First-principles data

ωB97M-V/SMD//B3LYP-D4 run on F⁻-induced Si–O bond scission in the SiO₂ model cluster Si(OSiH₃)₃-OSiH₃ in water, 3 further explicit waters, etchant at 1 mol/L, associative path (remark: this method missed its lab check) finished: electronic energy of the reactant complex relative to the separated reactants = -32.7 kJ/mol, electronic energy of the first transition state relative to the separated reactants (Si-F forms) = -43.3 kJ/mol, electronic energy of the intermediate relative to the separated reactants (adduct) = -63.8 kJ/mol, electronic energy of the second transition state relative to the separated reactants (Si-O breaks) = -5.3 kJ/mol, electronic energy of the product complex relative to the separated reactants = -54.4 kJ/mol
PBEsol on r²SCAN+rVV10 geometries run on short-circuited TiN(111)/Pca2_1-Hf₀.₅Zr₀.₅O₂(001)/TiN(111) heterostructure with each electrode terminated by its Ti plane, 8 cation planes thick, ordered alloy, rock-salt TiN strained to fit the film, abrupt single-domain model, polarization counted from cubic fluorite, with Ti in place of all the outermost cations at its top interface (remark: not checked against measurements; sensitive to spin; such voltages were far off in lab checks, mostly with the wrong sign) finished: built-in voltage (top electron barrier minus bottom, at zero displacement field) = 0.30 V
r²SCAN ΔSCF on r²SCAN+rVV10 geometries run on amorphous Al2O3 with 7.2 OH per nm², C atom (bonded to 3 H and C) of intact adsorbed MeCHO, coverage 0.90 per nm² (remark: not checked against measurements; one small patch, and a learned potential made the glass; the surface is metastable, as it has a lower form; at best metastable, as a reacted form is lower) finished: initial-state part of the C 1s shift (relative to C bonded to 3 H and C in gaseous MeCHO) = 0.93 eV
ωB97M-V/SMD//B3LYP-D4 run on third transition state in the aqueous cleavage of the Si-N bond of Si(NHSiH3)2F-NHSiH3 (a cluster model of silicon nitride) by acid hydrolysis with H3O⁺, 3 further explicit waters, etchant at 1 mol/L, associative path; at this point: H transfer finished: Si-N Wiberg bond order (bond to the leaving group) = 0.62, intrinsic atomic orbital charge on the central Si = 1.80 e, intrinsic atomic orbital charge on the leaving N = -1.06 e
RPBE run on Al substituting for Sc at the coincidence interface of Al3Sc(111) with Ta-terminated WC-type TaN(0001), one antisite atom per 0.87 nm², matched at 1:4 surface cells, rotated by 0°, TaN strained by -1.6% and -1.6% (remark: the same calculation in r2SCAN missed its lab check; an idealized interface, with no sites tried inside the TaN; the conductor would break within itself first) finished: Rice-Wang change in the work of separation per antisite atom (negative if embrittling) (antisite atom on the Al3Sc fracture surface) = 0.06 eV
DFT-LDA run on 12.5 cat.% Y + 6.25 cat.% Ge co-doped tetragonal HfO₂ (P42/nmc) with compensating O vacancies on 3.12% of O sites, stress-free, one quasi-random Hf26Y4Ge2O62 cell (remark: the same calculation in r2SCAN+rVV10 missed its lab check; the tetragonal cell is distorted, and is tetragonal only on average) finished: energy relative to the polar Pca21 phase = -44.7 meV per formula unit
HSE06-D3(BJ)//r²SCAN+rVV10 run on clean 2-layer Ge/Si(001)-2×1, neutral Ga atom on Si's site, 2.36 nm² cell (remark: r2SCAN+rVV10 missed its lab check; includes a rearrangement of the surface; its electronic state is in doubt) finished: segregation energy from the ninth atomic layer to the third atomic layer (under a dimer row) (negative if favourable) = -0.55 eV
LAK on r²SCAN geometries run on amorphous In-Ga oxide (In:Ga = 3:1), O atom (bonded to 4 In; 3.56 Å from the defect) at interstitial H (charge -1; as a hydroxyl; nearest metals In at 2.7 Å, In at 2.7 Å, In at 2.7 Å, In at 2.8 Å and In at 2.9 Å) (remark: such values missed their lab check; a learned potential made the glass; it may ionize in a larger cell; metals trap two of the electrons, and in HSE06 such forms are almost never as stable as charge +1) finished: quadrupole coupling C_Q of ¹⁷O = -1.29 MHz